Computed values

BiIn2P (space group P-4m2) by r2SCAN -> atomic volume 31.6 Å³ per atom
SnC9Si2 (space group P-4m2), [110] axis strained uniaxially by +3.6% by HSE06 (remark: doubtful) -> calculated lowest direct band-gap energy E_dir 0.852 eV